When F on S's site in free-standing monolayer GeS (puckered) is calculated with dielectric-dependent range-separated hybrid r2SCAN, the q at EF = E_VBM + Eg/2 is 0.00 e, the upper limit of the stable charge-state range is 1 e and the most negative thermodynamically stable charge is -1 e. We ran dielectric-dependent range-separated hybrid r2SCAN on Re adsorbed on free-standing single-layer 2H-WSe2 and found that its q at EF = E_VBM + Eg/2 is 0.00 e, its upper limit of the stable charge-state range is 1 e and its most negative thermodynamically stable charge is -1 e. When free-standing TiS3 monolayer with an Au adatom is calculated with r2SCAN+rVV10, the q at EF = E_VBM + Eg/2 is 1 e. We ran dielectric-dependent range-separated hybrid r2SCAN on an adatom of Zr on free-standing monolayer 2H-MoSe2 and found that its q at EF = E_VBM + Eg/2 is 1 e, its upper limit of the stable charge-state range is 2 e and its most negative thermodynamically stable charge is -1 e. When an adatom of K on free-standing monolayer 1T-HfSe2 is calculated with rev-vdW-DF2, the q at EF = E_VBM + Eg/2 is 1 e. We ran HSE06 on W on Mo's site in free-standing monolayer MoS2 (2H) under 2% biaxial compression and found that its q at EF = E_VBM + Eg/2 is 0.00 e and its lone stable charge state is 0.00 e.